Computed values

* ordered Mg₀.₂₅Cd₀.₇₅ in No. 221: PBE+D3(BJ) density of states within about 0.2 eV of the Fermi level 0.369 states/eV per atom, mean Fermi velocity 11.86 10⁵ m/s